amorphous oxide of In and Ga in the atomic ratio 1:5, Ga atom (bonded to 4 O at 1.83 to 1.88 Å), defect-free, quenched sample 7 by HSE06 on r2SCAN geometries (remark: such values missed their lab check; a learned potential made the glass; the sign means little, as η is near 1) -> ⁷¹Ga C_Q -7.8 MHz
amorphous oxide of Ga and Zn in the atomic ratio 5:1, Ga atom (bonded to 4 O at 1.83 to 1.87 Å) (the 3rd highest in coupling of 3 such), defect-free, quenched sample 4 by r2SCAN (remark: such values missed their lab check; a learned potential made the glass) -> ⁷¹Ga C_Q -17.1 MHz, asymmetry ηQ of the quadrupole coupling tensor 0.84
amorphous Ga2O3, Ga atom (bonded to 4 O at 1.87 to 1.93 Å), defect-free, quenched sample 6 by r2SCAN (remark: such values missed their lab check; a learned potential made the glass) -> ⁷¹Ga C_Q -21.7 MHz, asymmetry ηQ of the quadrupole coupling tensor 0.60
amorphous multicomponent oxide with In, Ga and Zn cations in a mole ratio of 1:2:1, Ga atom (bonded to 4 O at 1.82 to 1.92 Å) (the higher in coupling of 2 such), defect-free, quenched sample 6 by HSE06 on r2SCAN geometries (remark: such values missed their lab check; a learned potential made the glass) -> ⁷¹Ga C_Q 25.4 MHz
amorphous oxide of Ga and Zn in the atomic ratio 2:1, Ga atom (bonded to 4 O; 3.73 Å from the defect) at an O vacancy with one H 3.6 Å away (charge -1; as H on metal; the missing O was bonded to 2 Ga and 1 Zn; the metals nearest to the vacant site are Ga at 1.5 Å, Ga at 1.6 Å, Zn at 2.1 Å, Ga at 3.2 Å and Ga at 3.2 Å) by r2SCAN (remark: such values missed their lab check; a learned potential made the glass; metals trap two of the electrons; includes a lasting rearrangement of the glass) -> ⁷¹Ga C_Q -14.6 MHz, asymmetry ηQ of the quadrupole coupling tensor 0.89